Calculated properties

Task: estimate the linear response in r2SCAN result for KPtTl in Pnma.
Answer: λ<sub>ep</sub> (r2SCAN) 0.28

Q: What does linear response in r2SCAN give for tetragonal TbSc<sub>4</sub>S<sub>5</sub> in I4/m, no. 87?
A: The λ<sub>ep</sub> (r2SCAN) is 1.00.

Q: What does linear response in r2SCAN give for cubic ScRuSb in F-43m, no. 216?
A: The λ<sub>ep</sub> (r2SCAN) is 1.29.

Task: estimate the linear response in r2SCAN result for La3PbO in Pm-3m.
Answer: λ<sub>ep</sub> (r2SCAN) 0.78